DFT results

Calculations on interstitial B in diamond cubic Si (Fd-3m) (charge 0, spin 1/2, about Cs symmetry, nucleus: Si with 1 B at 2.02 Å and 3 Si at 2.35 to 2.38 Å, 2.02 Å from the atom with the most spin) with DD-PBE0 on HSE06 geometries (remark: this charge is never the stable one) yield a net spin within the atom's Voronoi cell of 0.014 electrons.
With HSE06, we obtain for a Cr atom occupying a Si lattice site in 4H-SiC (4H polytype, charge -1, spin 3/2, on the quasi-cubic site of Si, about Cs symmetry, nucleus: Cr with 4 C at 2.00 to 2.03 Å, part of the defect and with the most spin) a net spin within the atom's Voronoi cell of 2.843 electrons, a PAW-sphere s spin population of the atom of 0.029 electrons, an integrated p spin density inside the atomic PAW sphere of 0.032 electrons and a d-projected spin magnetization within the atom's PAW sphere of 2.719 electrons.